First-principles data

According to HSE06-D3(BJ)//r2SCAN+rVV10, the reaction O-[C2H6ClSi]* + Hf(NMe2)4 → O-Hf(NMe2)3* + [C2H6ClSi]NMe2 (Hf(NMe2)4 = tetrakis(dimethylamido)hafnium) at a full inhibitor layer of dichlorodimethylsilane (bound by SiMe2Cl2 + H* → SiC2H6Cl* + HCl; 2.8 per nm²) on amorphous SiO2 with 4.1 OH/nm² (supercell area of 1.45 nm²) (remark: not checked against measurements; an unconfirmed saddle; one patch of a glass that a learned potential made; the slab has a lower form) has a transition-state energy relative to the separated reactants of 2.10 eV and an activation energy from the adsorbed state of 2.85 eV.